When cubic GaB₃P₄ (P4̄3m, #215) is calculated with PBEsol (remark: doubtful: the gap is so narrow that the bands may be inverted), the directional harmonic mean hole mass ⟨1/mh*⟩⁻¹ is 0.238 mₑ.